{"formula": "Fe3LaSn2", "sg": "P6/mmm", "case": "ε_biax = +1.6% in the (0001) plane", "xc": "MACE-MPA-0 (machine-learned potential)", "strain-induced change in total energy [meV/atom]": 5.615, "direction-averaged in-plane stress σ_ip (positive for tension) [GPa]": 2.793}
{"formula": "MgZnO2", "sg": "P3m1", "case": "+2% biaxial strain in the (0001) plane", "xc": "rigid-ion Morse (force field)", "strain-induced change in total energy [meV/atom]": 3.591, "direction-averaged in-plane stress σ_ip (positive for tension) [GPa]": 2.009}
{"formula": "AlBNP", "sg": "P-6m2", "case": "uniaxial strain ∥ [11-20]: -1%", "xc": "PBE+D3(BJ)", "strain-induced change in total energy [meV/atom]": 1.740, "uniaxial stress σ (positive in tension) [GPa]": -3.921}
{"formula": "hafnium oxide", "sg": "Pca2_1", "case": "uniaxial strain ∥ [010]: -0.8%", "xc": "GGA-PBEsol", "strain-induced change in total energy [meV/atom]": 0.713, "uniaxial stress σ (positive in tension) [GPa]": -2.591}